Simulation summary

FrScSe₂ (space group R3̄m) was studied in HISS, where its elastic stiffness coefficient c13 equals 24.04 GPa, its elastic stiffness coefficient c33 equals 95.10 GPa, its elastic stiffness coefficient c44 equals 26.19 GPa, its VRH Poisson's ratio equals 0.246, its longitudinal sound velocity v_l (polycrystalline) equals 3.659 km/s and its S-wave velocity of the polycrystalline material equals 2.123 km/s.

NaSnP (space group R3m) was studied in HLE17, where its hole effective mass m_h* harmonically averaged over directions equals 0.592 mₑ.

HfGaAl (space group Pmma) was studied in DFT (LDA), where its calculated band-gap energy equals 0.00 eV.

Within DFT (PBEsol), Al3NPAs (space group P3m1) (+1% uniaxial strain along [1-100]) is found to have a cell volume per atom of 17.6 Å3/atom.

La₂ZnO₂ (space group I4/mmm) was studied in vdW-DF-cx, where its formation energy per atom equals -2.40 eV per atom.

ordered Cs₁.₅Rb₀.₅CuP (space group Pm) (-3.6% biaxial strain parallel to (100), zero out-of-plane strain) was studied in hybrid DFT (HSE06), where its calculated band-gap energy equals 1.44 eV.

Within DFT (PBEsol), LiInTe2 (space group P-3m1) (at 4 GPa) is found to have a cell volume per atom of 23.9 Å3/atom.

Within hybrid DFT (HSE06), ordered Mg₀.₇₅Zn₀.₂₅O (space group Pm3̄m) (pressure: 20 GPa) is found to have a calculated minimum direct energy gap of 6.242 eV.

Within r2SCAN+rVV10, In₂CoNiSb₂ (space group R3m) (-0.5% (101̄0) biaxial strain) is found to have a near-Fermi-level density of states (DOS, window half-width ≈ 0.2 eV) of 0.286 states/eV per atom, an elastic strain energy of 0.498 meV per atom and a mean in-plane stress (negative in compression) of -0.836 GPa.

Within PET-OMAD-S (machine-learned potential), ordered Mg₀.₅Hg₀.₅SiSb₂ (space group I4̄) is found to have a min. optical phonon freq. at Γ (imag. as negative) of 24.55 cm-1.

SrMg2Si2 (space group I4/mmm) was studied in SCAN+rVV10, where its near-Fermi-level density of states (DOS, window half-width ≈ 0.2 eV) equals 0.241 states/eV per atom.

Sc₂Ru₄BCSi₂ (space group Amm2) was studied in hybrid DFT (HSE06), where its cell volume per atom equals 13.1 Å3/atom.